With DFT (r2SCAN), we obtain for calcium hexaborate (space group No. 14) a rms displacement at 298 K (O, a) of 0.103 Å, a rms displacement at 298 K (O, b) of 0.099 Å and a rms displacement at 298 K (O, c) of 0.092 Å.